Calculated properties

Q: What does DFT (r2SCAN) give for GaCr2C (P63/mmc, No. 194)?
A: The real part of the dielectric function at 633 nm is 6.4 and the imaginary part of the dielectric constant at a wavelength of 633 nm is 22.

Q: What does r²SCAN+rVV10 shifted to the HSE06 gap give for Rb2PrDyTe4 (P2/m)?
A: The n(589 nm, E ⊥ ab) is 2.60, the refractive index n along [010] at λ = 589 nm is 2.92 and the RI at 589 nm (along a) is 2.92.

Q: What does DFT (r2SCAN) give for Yb3B5O12 (Pmna, No. 53)?
A: The net spin moment is 0.1 μB/atom.

Task: estimate the DFT (r2SCAN) result for Sn2Pd9Hf (P4/mmm, No. 123).
Answer: DOS at EF 0.18 per eV per atom

Q: What does DFT (r2SCAN) give for ZnAg2Hf (Fm-3m, No. 225)?
A: The electronic density of states N(EF) with SO coupling is 0.35 per eV per atom.

Task: estimate the DFT (r2SCAN) result for La2Mn3ZnGe4 (P-4m2).
Answer: net spin moment 0.0 μB/atom

Q: What does DFT (r2SCAN) give for Sr6Pd2O (P21/c)?
A: The plasma energy is 1.71 eV, the root mean square (RMS) electron velocity on the Fermi surface is 3.32 ×10⁵ m/s, the λ × ρ0 is 60.4 ×10⁻¹⁶ Ω m², the minimum plasma frequency is 1.58 eV, the max. plasma freq. is 1.89 eV and the ρλ product along the best axis is 50.8 ×10⁻¹⁶ Ω m².

Task: estimate the DFT (r2SCAN) result for RhZr5 (P4/mmm, No. 123).
Answer: real part of the dielectric function at 633 nm -3.4 and imaginary part of the dielectric constant at a wavelength of 633 nm 23